First-principles data

At the r2SCAN on r2SCAN+rVV10 geometries level, a surface N atom (bonded to H and Si, and to Hf of the adsorbate; accepting an H bond from N, donating an H bond to N; 0.1 Å above the adsorbate-free surface's top heavy atom) beside the adsorbed product of the step N-H* + Hf(MeCp)2Me(OMe) → N-Hf(MeCp)2(OMe)* + CH4 on β-Si3N4(0001) (6.0 NH2/nm², 6.0 NH/nm²) (adsorption density 0.67 nm⁻²) (remark: the product may have lower forms) shows a ground-state Bader charge of N of -1.80 e and a Bader charge of N with the core hole (hole charge included) of -1.49 e.